formula  case  functional  remark  result
F-covered ZrN(100) at a coverage of 28.6 F atoms/nm², starting from the clean surface  0.84 nm² surface cell  r²SCAN+rVV10  a rebuilt layer, which a real surface needn't reach; its electronic state is in doubt; the slab may be too thin  mean net Bader charge before modification, lifted surface Zr atoms bonded to 6 added F atoms 1.99 e; mean q_Bader(Zr) after modification, lifted surface Zr bonded to 6 added F atoms 2.85 e
initially bare GaAs(110), after adsorbing 0.7 HBr per nm²  1.35 nm² cell  r²SCAN+rVV10  -  mean net atomic charge (Bader) before modification, surface As that gains 1 added H neighbours -0.63 e; Q_Bader (mean, after modification) of surface As bonded to 1 added H -0.29 e; initial mean bond distance to back-bonded Ga neighbors, intact bonds, for surface As that takes up 1 added H 2.435 angstrom; avg. As-Ga back bond length, modified surface, intact bonds, surface As with 1 added H 2.472 angstrom
a-Si2N2O bearing 1.7 NH2, 3.4 OH and 3.4 NH nm⁻², after adsorption of 5.1 HF nm⁻²  1.18 nm² surface cell  r²SCAN+rVV10  a rebuilt layer, which a real surface needn't reach; one patch of a glass that a learned potential made; the starting surface has a lower form  mean net Bader charge before modification, lifted surface N atoms bonded to 1 added H atoms -2.02 e; mean q_Bader(N) after modification, lifted surface N bonded to 1 added H atoms -1.13 e
Br/Ag(111) with 4.6 Br atoms nm⁻² adsorbed on the originally clean surface  0.86 nm² surface cell  r²SCAN+rVV10  -  mean net atomic charge (Bader) before modification, surface Ag that gains 1 added Br neighbours -0.02 e; Q_Bader (mean, after modification) of surface Ag bonded to 1 added Br 0.13 e; mean interatomic distance, prior to modification, along the Ag–Ag back bonds that stay intact, for surface Ag binding 1 added Br 2.881 angstrom; average length of the unbroken Ag–Ag back bonds after surface modification, for surface Ag atoms with 1 added Br attached 2.876 angstrom
β-Si3N4(0001) terminated with 6.0 NH2 and 6.0 NH per nm², at an adsorbed HF coverage of 5.3 per nm²  1.50 nm² surface cell  r²SCAN+rVV10  -  mean net atomic charge (Bader) before modification, surface N that gains 2 added H neighbours -1.57 e; Q_Bader (mean, after modification) of surface N bonded to 2 added H -1.16 e
AlN(10-10), with one OH on each top Al and one H on each top N, after adsorbing 8.6 HCl per nm²  0.93 nm² cell  r²SCAN+rVV10  a rebuilt layer, which a real surface needn't reach; the starting surface has a lower form  mean net Bader charge before modification, lifted surface N atoms bonded to 3 added H atoms -2.09 e; mean q_Bader(N) after modification, lifted surface N bonded to 3 added H atoms -1.12 e
Cl/Au(100) with 11.9 Cl atoms nm⁻² adsorbed on the originally clean surface  1.34 nm² surface cell  r²SCAN+rVV10  a rebuilt layer, which a real surface needn't reach  mean net atomic charge (Bader) before modification, surface Au that gains 1 added Cl neighbours -0.05 e; Q_Bader (mean, after modification) of surface Au bonded to 1 added Cl 0.17 e; mean interatomic distance, prior to modification, along the Au–Au back bonds that stay intact, for surface Au binding 1 added Cl 2.890 angstrom; average length of the unbroken Au–Au back bonds after surface modification, for surface Au atoms with 1 added Cl attached 2.890 angstrom
Si0.5Ge0.5(100)-p(2×2) buckled dimers + 6.5 O/nm² (adsorbed on the bare surface)  1.23 nm² surface cell  r²SCAN+rVV10  a rebuilt layer, which a real surface needn't reach; one random arrangement of the alloy  mean net atomic charge (Bader) before modification, surface Si that gains 1 added O neighbours 0.10 e; Q_Bader (mean, after modification) of surface Si bonded to 1 added O 0.97 e; mean interatomic distance prior to modification along the retained back-bonds to Ge and Si neighbours, for surface Si later bound to 1 newly introduced O 2.382 angstrom; mean back-bond length after the modification step for surface silicon bearing 1 added O (intact bonds to germanium and silicon only) 2.448 angstrom